Formula; Case; Theory; Remark; O 1s binding energy shift in the initial-state approximation, relative to the O mean in the pristine film [eV]; O 1s binding energy shift without final-state effects, relative to the same atom in the absence of the defect [eV]
amorphous InGaZnO4; "O atom (bonded to 2 In, 1 Ga and 1 Zn; to 1 In, 1 Ga and 1 Zn without the defect; 3.61 Å from the defect) at interstitial H (charge +1; as a hydroxyl; nearest metals Zn at 2.5 Å, Zn at 2.5 Å, In at 2.6 Å, In at 2.8 Å and In at 3.1 Å)"; r²SCAN; "not checked against measurements; a learned potential made the glass; includes a lasting rearrangement of the glass; without the cell's charged background, about 0.2 eV higher per unit of positive charge; with the core hole its sign may differ"; 0.28; 0.10